At the transition-state theory on optB88-vdW//r2SCAN+rVV10 (no better than guessing on published processes) level, the initial uptake of (cyclopentadienyl)tris(dimethylamido)hafnium after the inhibitor (dimethylamino)trimethylsilane (100 Pa; a full layer wherever it stays) on bare ruthenium(0001) versus amorphous HfO₂, OH coverage 6.7 nm⁻² (10 Pa precursor partial pressure) (remark: r2SCAN+rVV10 missed its lab check on sticking probabilities; first steps on ideal surfaces, not a film's selectivity; one patch of a glass that a learned potential made; this approach missed its lab check on selectivity; uptake on HfO2 is rough; uptake on Ru(0001) may be too high) shows a log10 of the Ru(0001)/HfO₂ uptake rate ratio at 150 °C of 9.3 and a log10 of the Ru(0001)/HfO₂ uptake rate ratio at 250 °C of 7.6.
According to r2SCAN on r2SCAN+rVV10 geometries, an S atom (bonded to H and C, and to 2 Mo of the surface) of intact adsorbed PhSH on uncovered (110) face of molybdenum (coverage = 0.89/nm2) (remark: at best metastable, as a reacted form is lower) has a ground-state Bader charge of S of -0.20 e, a net Bader charge of the core-ionized sulfur atom, core-hole charge included of -0.36 e and an adsorbate Bader electron gain in the core-hole state (overstates charge transfer) of 0.85.
According to r2SCAN+rVV10//rev-vdW-DF2, the reaction W(CH3)3(CH)* → W(CH3)2(CH)* + CH3* on W(110) (remark: the same calculation in rev-vdW-DF2 missed its lab check) has an activation barrier relative to the adsorbed reactant of 0.21 eV.
At the DFT-r2SCAN level, hexagonal ZnO (P63mc) with Mo substituting for 6.25% of the Zn atoms (2.6×10²¹ cm⁻³) (neutral dopants in a periodic supercell, undoped r2SCAN lattice parameters, without SOC) (remark: not checked against measurements) shows a mean energy of the second-lowest minority-spin Mo d level in the conduction band (above the valence band edge) of 4.32 eV, a bottom of the second-lowest minority-spin Mo d level in the conduction band (above the valence band edge) of 3.92 eV, a top of the second-lowest minority-spin Mo d level in the conduction band (above the valence band edge) of 5.31 eV, a filling of the second-lowest minority-spin Mo d level in the conduction band of 0.0 % and a share on Mo of the second-lowest minority-spin Mo d level in the conduction band of 66 %.